Simulation summary

Task: estimate the RPBE ΔSCF on r2SCAN+rVV10 geometries result for a Ru atom (in C14H18Ru; bonded to H and 6 C, and to 3 Ru of the surface) of reacted Ru(EtCp)2 (rearranged) on adsorbate-free Ru (0001) facet (adsorbed at a surface density of 0.99 × 10¹⁴ per cm²) (remark: its lab check passed, but had no case like this; other products may be lower; less sure for a transition metal in a compound).
Answer: Ru 3d5/2 BE (vs. EF, one-point calibration to experiment) 280.01 eV and ruthenium 3d5/2 core-electron binding energy shift (ΔCEBE) from the same level in the substrate 0.02 eV